First-principles data

| Compound | Case | Theory | Smallest Wiberg bond order of the In–O bonds to the ligand | max WBI(In–O) to the ligand | Smallest WBI between In and a coordinated water molecule | Maximum In–OH₂ Wiberg bond index |
|---|---|---|---|---|---|---|
| aqueous [In(H3SiO4)2(H2O)5]⁺ | pentagonal bipyramidal, singlet, ligand bound by 2 O, protonated at O ×6; ligand, in any protonation state: silicate | ωB97M-V/SMD//B3LYP-D4 with no outer waters | 0.49 | 0.50 | 0.21 | 0.24 |